[G0W0+BSE] BiIn2FeO6 in R3 (remark: not the ground state): electron–hole binding energy of the lowest direct excitonic state = 0.508 eV, energy of the first bright exciton = 3.432 eV, BSE refractive index at 589 nm = 2.341
[HSE] Zn3CrSe4 in P-43m, cubic, AFM, alternating (110) planes: maximum atom-resolved spin moment = 3.687 μ_B
[r²SCAN] Cu3Ni4Co in Cmmm, orthorhombic, with the lattice vectors of CoNi4Ag3: computed Eg = 0.00 eV
[r²SCAN] Cu6Sn in R-3m, +2.25% biaxial strain in the (10-10) plane: lattice constant a = 4.092 Å, unit cell dimension c = 18.60 Å, density = 9.024 g/cm3, ⟨dNN⟩ = 2.478 Å, minimum distance from Sn to its nearest neighbors = 2.628 Å, longest Sn–neighbour distance in the first coordination sphere = 2.672 Å
[rev-vdW-DF2] Ge3Sn2C3 in P-6m2, hexagonal: cell volume per atom = 21.6 Å3/atom
[MACE-MPA-0 (machine-learned potential)] CrHf4N4 in I4/m, tetragonal: cell volume per atom = 12.3 Å3/atom
[HSE] NiPt2Zr3Si3 in P3m1, trigonal: computed lowest direct band-gap energy E_dir = 1.840 eV, hole effective mass (harmonic mean over directions) = 0.514 mₑ
[HSE06+D3(BJ)] C10H8N2O2Te in P-1: cell volume per atom = 10.6 Å3/atom